DFT results

Calculations on neutral antisite Ge on the Sn sublattice (Ge_Sn) in ordered Sn0.5Ge0.25Si0.25O2 (No. 12) (36-atom supercell, elemental reference states) with DFT (LDA) (remark: doubtful) yield a defect formation energy of -0.19 eV.